Calculations on an isolated slab with 2 metal-atom layers built from bulk ferroelectric Pca21 ZrO2 in the (111) orientation (polarization along c, H2O adsorbed on both sides, 4 per side per 46 Å² surface cell) with r2SCAN+rVV10 (remark: not checked against measurements) yield an average metal–oxygen bond distance for O bonded to 3 cations at the positively poled surface of 2.12 Å, a mean net Bader charge of O coordinated to 3 metal atoms at the positive polar face of -1.32 e, an average metal–oxygen bond distance for O bonded to 4 cations at the positively poled surface of 2.20 Å, a mean net Bader charge of O coordinated to 4 metal atoms at the positive polar face of -1.36 e, a ⟨d(M–OH)⟩ for OH bound to 1 cation on the P+ face of 2.13 Å and a mean Bader charge on OH bonded to 1 cation at the positive polar face of -0.71 e.

With r2SCAN+rVV10, we obtain for an isolated HfO2(111) slab of 5 cation planes constructed from the rhombohedral R3 phase (indexed on a 5.1 × 5.1 × 5.1 Å cell, with 2 H2O taken up on each face per 44 Å² cell, faces named by its polarization as cut) (remark: not checked against measurements; the film left that phase as it relaxed, and what it became depends on the search) an average metal–oxygen bond distance for O bonded to 3 cations at the positively poled surface of 2.10 Å, a mean net Bader charge of O coordinated to 3 metal atoms at the positive polar face of -1.32 e, an average metal–oxygen bond distance for O bonded to 4 cations at the positively poled surface of 2.24 Å, a mean net Bader charge of O coordinated to 4 metal atoms at the positive polar face of -1.37 e, a ⟨d(M–OH)⟩ for OH bound to 1 cation on the P+ face of 2.02 Å and a mean Bader charge on OH bonded to 1 cation at the positive polar face of -0.66 e.

With r2SCAN+rVV10, we obtain for a free-standing (-111) film of 5 cation layers cut from monoclinic (P21/c) Hf0.5Zr0.5O2 (Hf and Zr in alternate planes, with 5 H2O taken up on each face per 44 Å² cell) (remark: not checked against measurements; some molecules are loosely bound and turn easily; sensitive to the arrangement of H) a mean d(M–O_3c) on the higher-E_vac face of 2.13 Å, an avg. O Bader charge (bound to 3 cations, higher-E_vac face) of -1.32 e, a mean d(M–O_4c) on the higher-E_vac face of 2.19 Å, an avg. O Bader charge (bound to 4 cations, higher-E_vac face) of -1.35 e, an average bond length d of OH with 1 cation neighbor on the higher-vacuum-level side of 2.13 Å and an average Bader charge of OH bonded to 1 cation on the surface with the higher vacuum level of -0.68 e.